Simulation summary

crystal  space group  system  functional  remark  result
tetragonal GeO₂  -  N at an interstitial site (Nᵢ)  DD-RSH-CAM  a lower state may be missing; this method missed its lab check on levels  zero-phonon transition energy for hole capture by the q = 0 defect 2.65 eV; reorganization energy for hole capture by the q = 0 defect 1.68 eV; average vibrational quantum for hole capture by a center of charge 0 100 meV; HR factor S, lower limit (h⁺ capture, charge state 0) 16.7; classical hole capture barrier from the configuration coordinate diagram (initial charge 0) 0.14 eV
InN  -  Ru at an interstitial site (Ruᵢ)  r2SCAN with HSE06 band edges  an unsure finite-size correction; a lower state may be missing; this method missed its lab check on levels  zero-phonon transition energy for hole capture by the q = +2 defect 0.44 eV; reorganization energy for hole capture by the q = +2 defect 0.43 eV; average vibrational quantum for hole capture by a center of charge +2 31 meV; classical hole capture barrier from the configuration coordinate diagram (initial charge +2) 0.00 eV
Ge  -  Sr at a substitutional site (Sr_Ge)  HSE06  an unsure finite-size correction; not converged with the cell's size; a charge may not be stable; this method missed its lab check on levels  0–0 transition energy for electron capture starting from charge state -1 0.41 eV
t-ZrO₂  -  substitutional Hf impurity at the Zr site (Hf_Zr)  r2SCAN with HSE06 band edges  the carriers may be the host's own; a charge may not be stable  0–0 transition energy for electron capture starting from charge state +2 3.99 eV; relaxation energy E_rel (electron capture, initial charge +2) 3.36 eV; mean phonon energy ħω for electron capture at q = +2 65 meV; lower limit on the Huang–Rhys factor for electron capture by a center of charge +2 51.7; classical electron capture barrier for charge state +2 0.03 eV
c-BN  -  As at an interstitial site (Asᵢ)  DD-RSH-CAM  a lower state may be missing; not converged with the cell's size; the guest may have taken a host atom's site; this method missed its lab check on levels  zero-phonon transition energy for hole capture by the q = 0 defect 3.31 eV; reorganization energy for hole capture by the q = 0 defect 2.45 eV
beta-Si3N4  P63/m  Zr on Si's site  DD-RSH-CAM  -  zero-phonon transition energy for hole capture by the q = -1 defect 5.16 eV; reorganization energy for hole capture by the q = -1 defect 0.87 eV; average vibrational quantum for hole capture by a center of charge -1 96 meV; HR factor S, lower limit (h⁺ capture, charge state -1) 9.0; classical hole capture barrier from the configuration coordinate diagram (initial charge -1) 5.31 eV; free-to-bound emission peak (radiative hole capture, initial q = -1) 4.29 eV
B-Ta₂O₅  -  Cr at an interstitial site (Crᵢ)  r2SCAN with HSE06 band edges  a lower state may be missing; an unsure finite-size correction  0–0 transition energy for electron capture starting from charge state +4 3.24 eV; relaxation energy E_rel (electron capture, initial charge +4) 1.08 eV; mean phonon energy ħω for electron capture at q = +4 73 meV; lower limit on the Huang–Rhys factor for electron capture by a center of charge +4 14.8; classical electron capture barrier for charge state +4 1.08 eV; emission linewidth at 300 K for electron capture by the +4 charge state 0.70 eV
C-type Y₂O₃  -  substitutional Ag impurity at the Y site (Ag_Y), Wyckoff 8a site, 6-fold coordinated by O, mean neighbour distance 2.28 Å  HSE06  -  0–0 transition energy for electron capture starting from charge state -1 3.27 eV; relaxation energy E_rel (electron capture, initial charge -1) 1.28 eV; mean phonon energy ħω for electron capture at q = -1 54 meV; lower limit on the Huang–Rhys factor for electron capture by a center of charge -1 23.7; classical electron capture barrier for charge state -1 0.78 eV; emission peak energy for radiative electron capture in charge state -1 1.99 eV